* Co6AuP4 in P-6m2: r²SCAN Co 3d partial density of states at the Fermi level per eV per Co atom 0.39, Au 5d partial density of states at the Fermi level per eV per Au atom 0.032, P 3p partial density of states at the Fermi level per eV per P atom 0.089
* Ti2In in I4/mmm: r²SCAN Ti 3d partial density of states at the Fermi level per eV per Ti atom 0.80, In 5s partial density of states at the Fermi level per eV per In atom 0.006, In 5p partial density of states at the Fermi level per eV per In atom 0.22